[LDA+U] InGaV2O8 [No. 12] (remark: doubtful: it includes the strain energy of another functional's geometry): mixing energy relative to InVO4 and GaVO4 in the Cmcm structure = -0.258 meV atom⁻¹